First-principles data

- BiGaWO6 (space group P312): GGA-PBEsol elastic tensor component C33 165.7 GPa, elastic tensor component C44 67.74 GPa, Poisson's ratio (Hill) 0.313, polycrystalline longitudinal elastic wave velocity v_l 5.284 km/s, polycrystalline shear wave velocity 2.756 km/s, θ_D^el 393.6 K
- Mg3Ni2In2 (space group R-3m): GGA-PBEsol elastic tensor component C33 112.7 GPa, elastic tensor component C44 31.44 GPa, Poisson's ratio (Hill) 0.317, polycrystalline longitudinal elastic wave velocity v_l 4.542 km/s, polycrystalline shear wave velocity 2.350 km/s, θ_D^el 302.5 K
- beta-InSe (space group P6₃/mmc, hexagonal), P63/mmc symmetry prior to optimization: vdW-DF3-opt2 elastic tensor component C33 35.30 GPa, elastic tensor component C44 8.24 GPa, Poisson's ratio (Hill) 0.275
- W5Rh (space group P4/mmm), on the lattice of Cr5Rh: GGA-PBEsol elastic tensor component C33 936.6 GPa, elastic tensor component C44 336.2 GPa, Poisson's ratio (Hill) 0.383, polycrystalline longitudinal elastic wave velocity v_l 6.896 km/s, polycrystalline shear wave velocity 2.998 km/s, θ_D^el 443.8 K
- Zn₂Os₂LaC (space group P4/mmm, tetragonal): HSE06 elastic tensor component C33 240.4 GPa, elastic tensor component C44 85.35 GPa, Poisson's ratio (Hill) 0.259, polycrystalline longitudinal elastic wave velocity v_l 5.167 km/s, polycrystalline shear wave velocity 2.949 km/s, θ_D^el 388.0 K
- La3ZnN (space group P4/mmm): GGA-PBEsol elastic tensor component C33 104.2 GPa, elastic tensor component C44 37.63 GPa, Poisson's ratio (Hill) 0.276, polycrystalline longitudinal elastic wave velocity v_l 3.857 km/s, polycrystalline shear wave velocity 2.145 km/s, θ_D^el 248.8 K
- Pt₃ScGe (space group P4mm, tetragonal): r²SCAN elastic tensor component C33 224.6 GPa, elastic tensor component C44 25.66 GPa, Poisson's ratio (Hill) 0.346, polycrystalline longitudinal elastic wave velocity v_l 3.958 km/s, polycrystalline shear wave velocity 1.923 km/s, θ_D^el 244.8 K
- AlAgZr (space group P-62m, hexagonal): HSE06 elastic tensor component C33 177.6 GPa, elastic tensor component C44 78.46 GPa, Poisson's ratio (Hill) 0.278, polycrystalline longitudinal elastic wave velocity v_l 5.500 km/s, polycrystalline shear wave velocity 3.050 km/s, θ_D^el 380.9 K
- Ta₄BaO₆ (space group P4/mmm, tetragonal): r²SCAN elastic tensor component C33 339.5 GPa, elastic tensor component C44 113.3 GPa, Poisson's ratio (Hill) 0.245, polycrystalline longitudinal elastic wave velocity v_l 6.016 km/s, polycrystalline shear wave velocity 3.497 km/s, θ_D^el 490.6 K
- WZnCa₂O₆ (space group R3, rhombohedral): GGA-PBEsol elastic tensor component C33 147.1 GPa, elastic tensor component C44 46.17 GPa, Poisson's ratio (Hill) 0.325, polycrystalline longitudinal elastic wave velocity v_l 5.757 km/s, polycrystalline shear wave velocity 2.933 km/s, θ_D^el 429.1 K
- Ba3AsClBr2 (space group P4/mmm), on the lattice of Sr3AsClBr2: GGA-PBEsol elastic tensor component C33 140.5 GPa, elastic tensor component C44 5.31 GPa, Poisson's ratio (Hill) 0.352
- Ir₃MoSi₅ (space group P3m1, trigonal): r²SCAN elastic tensor component C33 346.4 GPa, elastic tensor component C44 53.30 GPa, Poisson's ratio (Hill) 0.370, polycrystalline longitudinal elastic wave velocity v_l 5.532 km/s, polycrystalline shear wave velocity 2.512 km/s, θ_D^el 336.6 K
- ordered Si₀.₅Sn₀.₅ (space group P6₃mc, hexagonal): r²SCAN elastic tensor component C33 140.7 GPa, elastic tensor component C44 35.75 GPa, Poisson's ratio (Hill) 0.230, hardness (Vickers, empirical estimate) 6.400 GPa, polycrystalline longitudinal elastic wave velocity v_l 5.188 km/s, polycrystalline shear wave velocity 3.073 km/s
- ThLi₂N₂ (space group P-3m1, trigonal): r²SCAN elastic tensor component C33 190.4 GPa, elastic tensor component C44 58.40 GPa, Poisson's ratio (Hill) 0.270, polycrystalline longitudinal elastic wave velocity v_l 5.431 km/s, polycrystalline shear wave velocity 3.047 km/s, θ_D^el 429.4 K
- V₆CO₂ (space group P-31m, trigonal): GGA-PBEsol elastic tensor component C33 377.7 GPa, elastic tensor component C44 136.6 GPa, Poisson's ratio (Hill) 0.321, polycrystalline longitudinal elastic wave velocity v_l 8.004 km/s, polycrystalline shear wave velocity 4.109 km/s, θ_D^el 627.4 K
- Cr₃W₄ (space group R-3m, rhombohedral): GGA-PBEsol elastic tensor component C33 464.0 GPa, elastic tensor component C44 150.0 GPa, Poisson's ratio (Hill) 0.303, polycrystalline longitudinal elastic wave velocity v_l 5.585 km/s, polycrystalline shear wave velocity 2.968 km/s, θ_D^el 410.5 K
- AlInNa₂Se₄ (space group I-4, tetragonal): GGA-PBEsol elastic tensor component C33 21.65 GPa, elastic tensor component C44 14.36 GPa, Poisson's ratio (Hill) 0.365, polycrystalline longitudinal elastic wave velocity v_l 3.117 km/s, polycrystalline shear wave velocity 1.436 km/s, θ_D^el 159.0 K
- W2Ir3Ru3 (space group P-3m1): r²SCAN elastic tensor component C33 724.7 GPa, elastic tensor component C44 191.7 GPa, Poisson's ratio (Hill) 0.250, polycrystalline longitudinal elastic wave velocity v_l 5.973 km/s, polycrystalline shear wave velocity 3.449 km/s, θ_D^el 470.5 K
- TiNbN (space group P4/nmm, tetragonal), with the lattice vectors of NbCrN: r²SCAN (remark: doubtful) elastic tensor component C33 127.3 GPa
- NiTa₄ (space group I4/m, tetragonal): GGA-PBEsol elastic tensor component C33 272.9 GPa, elastic tensor component C44 59.01 GPa, Poisson's ratio (Hill) 0.389, polycrystalline longitudinal elastic wave velocity v_l 4.171 km/s, polycrystalline shear wave velocity 1.780 km/s, θ_D^el 235.9 K
- RuPt4Zn (space group P4/mmm): GGA-PBEsol elastic tensor component C33 351.6 GPa, elastic tensor component C44 115.6 GPa, Poisson's ratio (Hill) 0.323, polycrystalline longitudinal elastic wave velocity v_l 4.721 km/s, polycrystalline shear wave velocity 2.413 km/s, θ_D^el 331.1 K
- C₄Cl₃CoO₄Pb (space group R3, rhombohedral): rVV10 elastic tensor component C33 25.81 GPa, elastic tensor component C44 4.39 GPa, Poisson's ratio (Hill) 0.313
- InNi₅P (space group P4/mmm, tetragonal): r²SCAN elastic tensor component C33 295.6 GPa, elastic tensor component C44 80.80 GPa, Poisson's ratio (Hill) 0.310, polycrystalline longitudinal elastic wave velocity v_l 5.891 km/s, polycrystalline shear wave velocity 3.089 km/s, θ_D^el 447.6 K
- Mo3Ru4Ti (space group I4/mmm): HSE06 elastic tensor component C33 426.2 GPa, elastic tensor component C44 101.4 GPa, Poisson's ratio (Hill) 0.328, polycrystalline longitudinal elastic wave velocity v_l 6.352 km/s, polycrystalline shear wave velocity 3.215 km/s, θ_D^el 439.9 K
- NbLi₃O₄ (space group I4/mmm, tetragonal): vdW-DF2 elastic tensor component C33 75.57 GPa, elastic tensor component C44 91.83 GPa, Poisson's ratio (Hill) 0.168, polycrystalline longitudinal elastic wave velocity v_l 7.249 km/s, polycrystalline shear wave velocity 4.580 km/s, θ_D^el 701.6 K
- AlScSi₂ (space group P-3m1, trigonal), with the lattice vectors of YAlSi₂: GGA-PBEsol elastic tensor component C33 73.37 GPa, elastic tensor component C44 30.51 GPa, Poisson's ratio (Hill) 0.297, polycrystalline longitudinal elastic wave velocity v_l 5.835 km/s, polycrystalline shear wave velocity 3.135 km/s, θ_D^el 389.4 K
- Al₅Ir₂Ta (space group I4/mmm, tetragonal), with the lattice vectors of TaCo₂Al₅: GGA-PBEsol elastic tensor component C33 352.0 GPa, elastic tensor component C44 150.7 GPa, Poisson's ratio (Hill) 0.265, polycrystalline longitudinal elastic wave velocity v_l 6.361 km/s, polycrystalline shear wave velocity 3.597 km/s, θ_D^el 500.7 K
- Hf₂Si (space group I4/mcm, tetragonal): r²SCAN elastic tensor component C33 285.7 GPa, elastic tensor component C44 129.3 GPa, Poisson's ratio (Hill) 0.203, polycrystalline longitudinal elastic wave velocity v_l 5.049 km/s, polycrystalline shear wave velocity 3.082 km/s, θ_D^el 382.9 K
- Y₂Se₃ (space group P-3m1, trigonal): GGA-PBEsol elastic tensor component C33 68.47 GPa, elastic tensor component C44 38.04 GPa, Poisson's ratio (Hill) 0.389, polycrystalline longitudinal elastic wave velocity v_l 3.871 km/s, polycrystalline shear wave velocity 1.648 km/s, θ_D^el 187.7 K
- Zr₂Ba₂N₅ (space group P4/mmm, tetragonal): GGA-PBEsol elastic tensor component C33 140.1 GPa, elastic tensor component C44 53.02 GPa, Poisson's ratio (Hill) 0.343, polycrystalline longitudinal elastic wave velocity v_l 5.350 km/s, polycrystalline shear wave velocity 2.619 km/s, θ_D^el 339.5 K
- TlHBr₂ (space group I4/mcm, tetragonal): HSE06 elastic tensor component C33 15.69 GPa, elastic tensor component C44 4.71 GPa, Poisson's ratio (Hill) 0.310, polycrystalline longitudinal elastic wave velocity v_l 2.032 km/s, polycrystalline shear wave velocity 1.066 km/s, θ_D^el 115.0 K
- Pb₄TiZr₄Sc (space group P4/m, tetragonal): GGA-PBEsol elastic tensor component C33 148.1 GPa, elastic tensor component C44 72.76 GPa, Poisson's ratio (Hill) 0.275, polycrystalline longitudinal elastic wave velocity v_l 4.282 km/s, polycrystalline shear wave velocity 2.384 km/s, θ_D^el 278.4 K